{"compound": "4H-silicon carbide", "system": "Ta_C defect, 4H polytype, quasi-cubic (k) C site, charge +3, Ta relaxed off the site, like an interstitial beside a vacancy, no free-carrier scattering, 1e20 defects/cm³, averaged over directions", "method": "PBEsol (partly with r²SCAN force constants) + T-matrix and Boltzmann transport", "remark": "the same calculation in r2SCAN missed its lab check on dopants that give free carriers; the defect's scattering is probably a little low; from a small supercell, whose images affect the defect strongly", "LTC at room temperature with the defect modelled solely by changes in interatomic force constants [W/(m K)]": 153}